First-principles data

anisotropic Eliashberg theory in r2SCAN run on intermetallic Hf2Cu [I4/mcm, no. 140] finished: r2SCAN superconducting critical temperature from the anisotropic Eliashberg equations = 8.0 K
anisotropic Eliashberg theory in r2SCAN run on α2-Ti3Al finished: r2SCAN superconducting critical temperature from the anisotropic Eliashberg equations = 0.0 K
anisotropic Eliashberg theory in r2SCAN run on D023 TiAl3 [I4/mmm] finished: r2SCAN superconducting critical temperature from the anisotropic Eliashberg equations = 0.0 K
anisotropic Eliashberg theory in r2SCAN run on ScAl3 [I4/mmm] finished: r2SCAN superconducting critical temperature from the anisotropic Eliashberg equations = 0.0 K
anisotropic Eliashberg theory in r2SCAN run on intermetallic Zr2Cu [I4/mcm, no. 140] finished: r2SCAN superconducting critical temperature from the anisotropic Eliashberg equations = 13.3 K; vs measured: Zr2Cu (I4/mmm): superconducting temperature 1 K
anisotropic Eliashberg theory in r2SCAN run on CaRh3B2 [P6/mmm] finished: r2SCAN superconducting critical temperature from the anisotropic Eliashberg equations = 0.0 K
anisotropic Eliashberg theory in r2SCAN run on NbH (niobium hydride) [Cmme, no. 67] finished: r2SCAN superconducting critical temperature from the anisotropic Eliashberg equations = 0.3 K
anisotropic Eliashberg theory in r2SCAN run on Zr2TcH2 [I4/mmm] finished: r2SCAN superconducting critical temperature from the anisotropic Eliashberg equations = 0.5 K
anisotropic Eliashberg theory in r2SCAN run on LiPdTe (lithium palladium telluride) [F-43m, no. 216] finished: r2SCAN superconducting critical temperature from the anisotropic Eliashberg equations = 1.5 K
anisotropic Eliashberg theory in r2SCAN run on ErRu3C (erbium ruthenium carbide) [Pm-3m, no. 221] finished: r2SCAN superconducting critical temperature from the anisotropic Eliashberg equations = 0.0 K
anisotropic Eliashberg theory in r2SCAN run on intermetallic Li3MgPb4 [Im-3m, no. 229] finished: r2SCAN superconducting critical temperature from the anisotropic Eliashberg equations = 3.3 K
anisotropic Eliashberg theory in r2SCAN run on intermetallic ReZn [P-6m2, no. 187] finished: r2SCAN superconducting critical temperature from the anisotropic Eliashberg equations = 6.7 K
anisotropic Eliashberg theory in r2SCAN run on ScMoB4 (scandium molybdenum boride) [Immm, no. 71] finished: r2SCAN superconducting critical temperature from the anisotropic Eliashberg equations = 2.3 K
anisotropic Eliashberg theory in r2SCAN run on DyIr3B2 (dysprosium iridium boride) [P6/mmm, no. 191] finished: r2SCAN superconducting critical temperature from the anisotropic Eliashberg equations = 7.3 K
anisotropic Eliashberg theory in r2SCAN run on LuIr2Si2 (lutetium iridium silicide) [P4/nmm, no. 129] finished: r2SCAN superconducting critical temperature from the anisotropic Eliashberg equations = 2.9 K
anisotropic Eliashberg theory in r2SCAN run on intermetallic Zr2TiTc2 [I4/mmm, no. 139] finished: r2SCAN superconducting critical temperature from the anisotropic Eliashberg equations = 20.8 K
anisotropic Eliashberg theory in r2SCAN run on CaH [P4/nmm] finished: r2SCAN superconducting critical temperature from the anisotropic Eliashberg equations = 0.0 K
anisotropic Eliashberg theory in r2SCAN run on Th2PdC2 (thorium palladium carbide) [I4/mmm, no. 139] finished: r2SCAN superconducting critical temperature from the anisotropic Eliashberg equations = 0.2 K
anisotropic Eliashberg theory in r2SCAN run on AlB2-type YB2 [P6/mmm, no. 191] finished: r2SCAN superconducting critical temperature from the anisotropic Eliashberg equations = 1.1 K
anisotropic Eliashberg theory in r2SCAN run on Y3Al2Si4 [P-6m2] finished: r2SCAN superconducting critical temperature from the anisotropic Eliashberg equations = 3.9 K
anisotropic Eliashberg theory in r2SCAN run on BaIr2BP [I4mm, no. 107] finished: r2SCAN superconducting critical temperature from the anisotropic Eliashberg equations = 0.0 K
anisotropic Eliashberg theory in r2SCAN run on Pt2HgBi [P-6m2] finished: r2SCAN superconducting critical temperature from the anisotropic Eliashberg equations = 0.0 K